Calculated properties

Formula & Symmetry & System & Method & Ionisation energy [eV] \\
\hline
Ba2CaO2F2 & I4/mmm & (101) surface, ending in half a plane of CaO over F, from the bulk band edges & DFT-HSE06 & 4.39 \\